formula & symmetry & method & result \\
\hline
tetragonal Pb₄CdTe₅ & I4/mmm, tetragonal & MACE-MPA-0 (machine-learned potential) & formation energy -0.4 eV/atom \\
monoclinic MgCu₂SiSSe₃ & Cm, monoclinic & r2SCAN & direction-averaged hole mass m_h (harmonic mean) 0.517 m₀ \\